{"formula": "Na4CaFe3(PO4)4", "sg": "P-1, triclinic", "xc": "r²SCAN+U", "lowest optic-mode frequency ω_opt,min [1/cm]": 62}
{"formula": "SrMn(CO3)2", "sg": "R-3c, rhombohedral", "xc": "r²SCAN+U", "lowest optic-mode frequency ω_opt,min [1/cm]": 53}
{"formula": "Sc6IrO12", "sg": "R-3, rhombohedral", "xc": "DFT-r2SCAN", "lowest optic-mode frequency ω_opt,min [1/cm]": 144}
{"formula": "Fe4B6O13", "sg": "Cc, monoclinic", "xc": "r²SCAN+U", "lowest optic-mode frequency ω_opt,min [1/cm]": 72}
{"formula": "TlBiTe2", "sg": "Fd-3m, cubic", "xc": "r²SCAN+rVV10", "lowest optic-mode frequency ω_opt,min [1/cm]": 27, "maximum zone-center phonon frequency with LO-TO splitting [1/cm]": 123}
{"formula": "Cu2SiO3", "sg": "Pmmn, orthorhombic", "xc": "r²SCAN+U+rVV10", "lowest optic-mode frequency ω_opt,min [1/cm]": 66, "maximum zone-center phonon frequency with LO-TO splitting [1/cm]": 1110, "total hyperbolic bandwidth [1/cm]": 420, "lowest polar transverse optical phonon frequency ωTO [1/cm]": 120}
{"formula": "Ba3AuSn33", "sg": "R3m", "xc": "DFT-r2SCAN", "lowest optic-mode frequency ω_opt,min [1/cm]": 32, "maximum zone-center phonon frequency without the nonanalytic correction [1/cm]": 176, "vibrational frequency of barium moving in phase with its own copies [1/cm]": 50}
{"formula": "Sb2S3", "sg": "R-3m, rhombohedral", "xc": "r²SCAN+rVV10", "lowest optic-mode frequency ω_opt,min [1/cm]": 51, "maximum zone-center phonon frequency with LO-TO splitting [1/cm]": 291}
{"formula": "Li2Sn2Te3", "sg": "R-3m", "xc": "r²SCAN+rVV10", "lowest optic-mode frequency ω_opt,min [1/cm]": 30, "maximum zone-center phonon frequency with LO-TO splitting [1/cm]": 329}
{"formula": "PbSnGe2Te4", "sg": "R3m", "xc": "r²SCAN+rVV10", "lowest optic-mode frequency ω_opt,min [1/cm]": 38, "maximum zone-center phonon frequency with LO-TO splitting [1/cm]": 162}
{"formula": "Ca4CrV3O12", "sg": "P-1, triclinic", "xc": "r²SCAN+U", "lowest optic-mode frequency ω_opt,min [1/cm]": 120}
{"formula": "NbMn2P12", "sg": "C2/c, monoclinic", "xc": "r²SCAN+U", "lowest optic-mode frequency ω_opt,min [1/cm]": 149}